Computed values

At the transition-state theory on HSE06-D3(BJ)//r2SCAN+rVV10 level, the reaction N-H* + BCl3 → N-BCl2* + HCl on amorphous Si3N4 with 4.3 NH2 and 4.3 NH per nm² (1.16 nm² cell, gas at 10 Pa) (remark: r2SCAN+rVV10 missed its lab check on sticking probabilities; includes a surface proton's move; its edge-sharing tetrahedra may be unusually reactive; one patch of a glass that a learned potential made; the adsorbed by-product has given its proton to another atom; the slab has a lower form) shows a base-10 logarithm of the per-site net rate in s⁻¹ at 150 °C, assuming no competing reactions of 2.4, a base-10 logarithm of the per-site net rate in s⁻¹ at 250 °C, assuming no competing reactions of 4.3, a base-10 logarithm of the per-site net rate in s⁻¹ at 350 °C, assuming no competing reactions of 4.3 and a base-10 logarithm of the per-site net rate in s⁻¹ at 450 °C, assuming no competing reactions of 4.3.

According to transition-state theory on optB88-vdW//r2SCAN+rVV10, the reaction O-H* + Ru(EtCp)2 → O-Ru(EtCp)* + EtCpH (Ru(EtCp)2 = bis(ethylcyclopentadienyl)ruthenium) at a full inhibitor layer of (dimethylamino)trimethylsilane (bound by SiMe3(NMe2) + H* → SiC3H9* + C2H7N; 2.5 per nm²), less one molecule per cell, on disordered RuO2 layer on Ru(0001), with 3.8 OH per nm² (a model of ruthenium's native oxide) (1.57 nm² cell, gas at 10 Pa) (remark: not checked against measurements; an unconfirmed saddle; its electronic state is in doubt; one patch of a glass that a learned potential made; the separated products may be too high; with estimated vibrations) has a base-10 logarithm of the per-site net rate in s⁻¹ at 150 °C, assuming no competing reactions of -16.5, a base-10 logarithm of the per-site net rate in s⁻¹ at 250 °C, assuming no competing reactions of -13.7 and a base-10 logarithm of the per-site net rate in s⁻¹ at 350 °C, assuming no competing reactions of -11.7.

At the transition-state theory on ωB97M-V//r2SCAN+rVV10 level, the reaction O-H* + Hf(NO3)4 → O-Hf(NO3)3* + HNO3 on a-Al2O3 (7.2 OH/nm²) (10 Pa gas pressure, 1.11 nm² cell) (remark: r2SCAN+rVV10 missed its lab check on sticking probabilities; includes a surface proton's move; one patch of a glass that a learned potential made; other bonds change too; the slab has a lower form) shows a base-10 logarithm of the per-site net rate in s⁻¹ at 150 °C, assuming no competing reactions of -0.9, a base-10 logarithm of the per-site net rate in s⁻¹ at 250 °C, assuming no competing reactions of 2.3, a base-10 logarithm of the per-site net rate in s⁻¹ at 350 °C, assuming no competing reactions of 3.8 and a base-10 logarithm of the per-site net rate in s⁻¹ at 450 °C, assuming no competing reactions of 3.9.

At the transition-state theory on r2SCAN+rVV10 level, the reaction O-[C3H9Si]* + Ir(acac)3 → O-Ir(acac)2* + [C3H9Si]acac (Ir(acac)3 = tris(acetylacetonato)iridium) at a full inhibitor layer of (dimethylamino)trimethylsilane (bound by SiMe3(NMe2) + H* → SiC3H9* + C2H7N; 2.8 per nm²), less one molecule per cell, on amorphous SiO2 with 4.1 OH per nm² (1.45 nm² cell, gas at 10 Pa) (remark: not checked against measurements; a higher saddle may lie on the way; one patch of a glass that a learned potential made; the slab has a lower form; with estimated vibrations) shows a base-10 logarithm of the per-site net rate in s⁻¹ at 150 °C, assuming no competing reactions of -34.4, a base-10 logarithm of the per-site net rate in s⁻¹ at 250 °C, assuming no competing reactions of -28.7 and a base-10 logarithm of the per-site net rate in s⁻¹ at 350 °C, assuming no competing reactions of -24.8.

According to transition-state theory on rev-vdW-DF2//r2SCAN+rVV10, the reaction Ru(dmpd)2 → C14H21Ru* + H* (by C-H scission; Ru(dmpd)2 = bis(2,4-dimethylpentadienyl)ruthenium) at a full inhibitor layer of acetic acid (bound by AcOH → C2H3O2* + ½ H2; 7.6 per nm²) on clean Ru(0001) surface (10 Pa gas pressure, 1.57 nm² cell) (remark: not checked against measurements; from a constrained structure, not a true saddle; the final products' energy is unknown; the inhibitors move aside, over an unknown barrier; with estimated vibrations) has a base-10 logarithm of the per-site net rate in s⁻¹ at 150 °C, assuming no competing reactions of -50.8, a base-10 logarithm of the per-site net rate in s⁻¹ at 250 °C, assuming no competing reactions of -41.6 and a base-10 logarithm of the per-site net rate in s⁻¹ at 350 °C, assuming no competing reactions of -35.3.

According to transition-state theory on optB88-vdW//r2SCAN+rVV10, the reaction [C6H5N]H* + MoCl5 → [C6H5N]MoCl4* + HCl at a full inhibitor layer of aniline (bound by aniline → C6H6N* + H*; 1.7 per nm²), less one molecule per cell, on bare amorphous HfO2 (1.19 nm² cell, gas at 10 Pa) (remark: not checked against measurements; an upper limit; one patch of a glass that a learned potential made; other bonds change too; the reference layer relaxed to a lower form; with estimated vibrations) has a base-10 logarithm of the per-site net rate in s⁻¹ at 250 °C, assuming no competing reactions of 4.1, a base-10 logarithm of the per-site net rate in s⁻¹ at 400 °C, assuming no competing reactions of 4.1 and a base-10 logarithm of the per-site net rate in s⁻¹ at 550 °C, assuming no competing reactions of 4.0.

According to transition-state theory on rev-vdW-DF2//r2SCAN+rVV10, the reaction O-H* + Ru(EtCp)2 → O-Ru(EtCp)* + EtCpH (Ru(EtCp)2 = bis(ethylcyclopentadienyl)ruthenium) at a full inhibitor layer of 3-hexyne (bound by hexyne + H* → C6H11*; 3.0 per nm²), less one molecule per cell, on m-ZrO2(-111) hydroxylated with 4.5 bridging OH nm⁻² (10 Pa gas pressure, 1.33 nm² cell) (remark: not checked against measurements; the reference layer relaxed to a lower form; with estimated vibrations) has a base-10 logarithm of the per-site net rate in s⁻¹ at 150 °C, assuming no competing reactions of -22.2, a base-10 logarithm of the per-site net rate in s⁻¹ at 250 °C, assuming no competing reactions of -17.0 and a base-10 logarithm of the per-site net rate in s⁻¹ at 350 °C, assuming no competing reactions of -13.7.

At the transition-state theory on r2SCAN+rVV10 level, the reaction MoCl5 → MoCl4* + Cl* at a full inhibitor layer of acetic acid (bound by AcOH → C2H3O* + O* + ½ H2; 3.9 per nm²), less one molecule per cell, on bare Mo(110) (1.54 nm² cell, gas at 10 Pa) (remark: not checked against measurements; an upper limit; the inhibitors move aside, over an unknown barrier; with estimated vibrations) shows a base-10 logarithm of the per-site net rate in s⁻¹ at 250 °C, assuming no competing reactions of 4.1, a base-10 logarithm of the per-site net rate in s⁻¹ at 400 °C, assuming no competing reactions of 4.1 and a base-10 logarithm of the per-site net rate in s⁻¹ at 550 °C, assuming no competing reactions of 4.0.